Simulation summary

Crystal & Space group & Case & Theory & Remark & Result \\
\hline
Sr$_2$NiZnN & P4/mmm & - & PBEsol & - & mean density of states in a window of roughly ±0.2 eV centred on E$_F$ 0.683 states/eV per atom; G$_{VRH}$ 33.28 GPa; Young's modulus E in the Hill approximation 84.91 GPa; elastic stiffness c11 109.0 GPa; elastic stiffness c12 16.20 GPa; elastic stiffness c13 34.40 GPa \\
InGaSe$_2$I$_2$ & Cm & (010) biaxial strain, ε = -0.75% & LDA & without LO-TO splitting & highest Γ-point phonon frequency 259 1/cm \\
Mg$_6$Se$_5$O & P31m & - & PBEsol & - & enthalpy of formation -1.42 eV per atom \\
Cr$_2$Ru$_5$Ir & I4/mmm & - & PBEsol & not the ground state; doubtful & B$_0$ 332 GPa \\